crystal & case & functional & remark & result \\
\hline
SiH₃(NiPr₂) on Si-CH₃-terminated α-cristobalite SiO₂(101) (4.9 Si-CH₃ per nm²) & intact molecule, surface coverage 0.61 nm^-2 & ωB97M-V//r²SCAN+rVV10 & not checked against measurements & adsorption energy (negative if bound) -0.50 eV \\
CH₃F adsorbed on hydroxylated monoclinic HfO₂(1̄11) with 2.3 × 10¹⁴ terminal and 2.3 × 10¹⁴ bridging OH per cm² & intact molecule, surface coverage 0.76 nm^-2 & HSE06-D3//r²SCAN+rVV10 & not checked against measurements & adsorption energy (negative if bound) -0.70 eV \\
RuO₂ on the (101̄5) surface of ruthenium & - & r²SCAN+rVV10//rev-vdW-DF2 & the same calculation in rev-vdW-DF2 missed its lab check & adsorption energy (negative if bound) -7.08 eV; formation energy (against Ru(s), H2O(g) and H2(g)) -0.58 eV \\
MoF₆ on clean Cu(111) & intact molecule, surface coverage 1.14 nm^-2 & vdW-DF2 & the same calculation in r2SCAN+rVV10 missed its lab check & adsorption energy (negative if bound) -1.31 eV \\
RuCp2 adsorbed on fluorinated β-Ga2O3(010), with 2.9 terminal F and 8.7 bridging F per nm² & intact molecule, surface coverage 0.73 nm^-2 & ωB97M-V//r²SCAN+rVV10 & not checked against measurements; the surface is metastable, as it has a lower form; a bond of the surface opens & adsorption energy (negative if bound) -1.44 eV \\
CO₂ adsorption complex on Si₀.₅Ge₀.₅(100)-(2x1) at an chlorine coverage of one atom per dimer atom & intact molecule, surface coverage 0.82 nm^-2 & rev-vdW-DF2//r²SCAN+rVV10 & not checked against measurements; one random arrangement of the alloy & adsorption energy (negative if bound) -0.12 eV \\
CO adsorbed on bare θ-TaN(0001), ending in Ta & intact molecule, surface coverage 1.12 nm^-2 & RPA@PBEsol//r²SCAN+rVV10 & not checked against measurements; the surface is metastable, as it has a lower form & adsorption energy (negative if bound) -2.41 eV \\
SiMeCl3 adsorbed on amorphous Al2O3 with 7.2 OH per nm² & intact molecule, surface coverage 0.90 nm^-2 & HSE06-D3//r²SCAN+rVV10 & not checked against measurements; one small patch, and a learned potential made the glass; the surface is metastable, as it has a lower form; at best metastable, as a reacted form is lower in r2SCAN+rVV10; a bond of the surface opens & adsorption energy (negative if bound) -0.96 eV \\
AlCl₃ on the bare Cu₂O(111) surface & intact molecule, surface coverage 0.81 nm^-2 & ωB97M-V//r²SCAN+rVV10 & not checked against measurements; distant slab atoms move, so it may depend on the cell's size; counts from the monomer, though the vapour can be largely dimers; the surface is metastable, as it has a lower form & adsorption energy (negative if bound) -3.89 eV \\
TiCl₄ on clean Ir(111) & intact molecule, surface coverage 0.98 nm^-2 & r²SCAN+rVV10 & this method missed its lab check & adsorption energy (negative if bound) -2.36 eV \\
H₂S on the bare RuAl(110) surface & intact molecule, surface coverage 1.00 nm^-2 & vdW-DF2 & the same calculation in r2SCAN+rVV10 missed its lab check; at best metastable, as a reacted form is lower in r2SCAN+rVV10 & adsorption energy (negative if bound) -0.39 eV \\
hexafluorobutadiene adsorbed on Si(100)-(2×1), with one Cl on each dimer atom & intact molecule, surface coverage 0.85 nm^-2 & RPBE-D3//r²SCAN+rVV10 & not checked against measurements & adsorption energy (negative if bound) -0.23 eV \\
CF₂ on clean Pt(111) & intact molecule, surface coverage 0.94 nm^-2 & rev-vdW-DF2 & the same calculation in r2SCAN+rVV10 missed its lab check & adsorption energy (negative if bound) -2.70 eV \\
CH₂NH on Si-terminated CoSi₂(111) & - & RPBE//rev-vdW-DF2 & the same calculation in rev-vdW-DF2 missed its lab check & adsorption energy (negative if bound) -0.89 eV; formation energy (against CH4(g), NH3(g) and H2(g)) 1.57 eV \\
SiF2 adsorbed on Mo(110) & - & optB88-vdW//rev-vdW-DF2 & the same calculation in rev-vdW-DF2 missed its lab check & adsorption energy (negative if bound) -2.36 eV; formation energy (against HF(g), SiH4(g) and H2(g)) -3.55 eV \\
c-[CH₂CH₂CH₂CHCH] adsorbed on NiSi₂(111) with Si termination & - & optB88-vdW//rev-vdW-DF2 & the same calculation in rev-vdW-DF2 missed its lab check & adsorption energy (negative if bound) -1.28 eV; formation energy (against CH4(g) and H2(g)) 3.52 eV \\